DFT results

crystal & symmetry & system & functional & remark & result \\
\hline
monoclinic zirconium(IV) oxide & - & Se on the O site (Se$_{O}$), charge +1, spin 1/2, on the O site with 3 Zr at a mean 2.09 Å, about C1 symmetry, nucleus: O with 4 Zr at 2.18 to 2.28 Å, 2.85 Å from the atom with the most spin & PBEsol on HSE06 geometries & this charge is never the stable one & isotropic ¹⁷O hyperfine coupling a -20.1 MHz; axial ¹⁷O hyperfine coupling b (A∥ = a + 2b) -9.20 MHz; quadrupole coupling eQVzz/h of ¹⁷O -0.68 MHz; net spin on the atom (in its Voronoi cell) 0.066 electrons \\
hafnium zirconate & Pc & Si–Ga defect pair (Si$_{Hf}$–Ga$_{Hf}$), polar orthorhombic phase, Hf and Zr in alternate (001) planes, charge 0, spin 1/2, about C1 symmetry, nucleus: O with 1 Ga at 1.89 Å, 1 Zr at 2.15 Å and 1 Hf at 2.22 Å, 2.99 Å from the atom with the most spin & r²SCAN on HSE06 geometries & a lower, rearranged state exists; in a test radical the isotropic part was over 25% off the all-electron value & isotropic ¹⁷O hyperfine coupling a -4.51 MHz; axial ¹⁷O hyperfine coupling b (A∥ = a + 2b) -3.85 MHz \\